ordered Cd₀.₅Mg₀.₂₅Zn₀.₂₅S₀.₅Se₀.₅ (Fmm2) was studied in PBE, where its K_0 equals 53 GPa.
SnGe (F-43m) was studied in LDA, where its K_0 equals 56 GPa.
Within LDA, ordered Na₀.₅Li₀.₅Cl (P4/mmm) is found to have a K_0 of 36 GPa.
Within PET-OMat-S (machine-learned potential), NiTi₃Si₄ (Pmc2₁) is found to have a K_0 of 144 GPa.
Within EAM (force field), ordered Mo₀.₅W₁.₅Pt₃Au₃ (I4mm) is found to have a K_0 of 185 GPa.
ordered Bi₂Te₁.₅S₀.₅Se (Pm) was studied in MACE-MPA-0+D3(BJ) (machine-learned potential), where its K_0 equals 31 GPa.
Within PET-MAD-S 1.6 (machine-learned potential), SnPtS2Se2 (Imm2) is found to have a K_0 of 44 GPa.
Within SevenNet-0+D3(BJ) (machine-learned potential), Bi₂Ca₁₂PSb₃O₃ (Fmm2) is found to have a K_0 of 48 GPa.
Within SevenNet-l3i5 (machine-learned potential), V₂LuYO₈ (I4̄) is found to have a K_0 of 149 GPa.
Within PBE, ordered Sb₂Se₁.₅Te₁.₅ (C2/m) is found to have a K_0 of 17 GPa.
AgNa₃Ge₂S₆ (P1) was studied in MACE-MPA-0 (machine-learned potential), where its K_0 equals 30 GPa.
Within SevenNet-0 (machine-learned potential), HfNF (Pmn21) is found to have a K_0 of 137 GPa.
Within GFN1-xTB (tight binding), AlInGa4N6 (Cm) is found to have a K_0 of 95 GPa.
Within MACE-MPA-0+D3(BJ) (machine-learned potential), ordered In₀.₅Al₀.₁₂₅Ga₀.₃₇₅S₀.₅Se₀.₅ (Pm) is found to have a K_0 of 28 GPa.
Al₆InCd₂Sr₃Sb₃ (P31m) was studied in PET-OMAD-S (machine-learned potential), where its K_0 equals 41 GPa.
IrTi₃Si₄ (Pm) was studied in PET-MAD-S 1.6 (machine-learned potential), where its K_0 equals 146 GPa.
Within PET-OMat-S (machine-learned potential), In3Al3P3SbAs2 (Pm) is found to have a K_0 of 58 GPa.
As measured, HfN (Fm-3m) has a bulk modulus of 260 GPa. Within PBEsol, δ-HfN is found to have a K_0 of 286 GPa.
In₄N₃Cl₃ (Cm) was studied in PBEsol, where its K_0 equals 40 GPa.
BiIn₂Ag₃O₆ (C2/m) was studied in PBE, where its K_0 equals 96 GPa.
ordered Zn₀.₇₅Cd₀.₂₅Se (I4̄2m) was studied in PBE+D3(BJ), where its K_0 equals 30 GPa.
Sc₂BaB₂O₇ (R32) was studied in PBEsol, where its K_0 equals 75 GPa.
Si3Ge (P-4m2) was studied in Tersoff (force field), where its K_0 equals 92 GPa.
Within SevenNet-l3i5 (machine-learned potential), InScO₃ (R32) is found to have a K_0 of 163 GPa.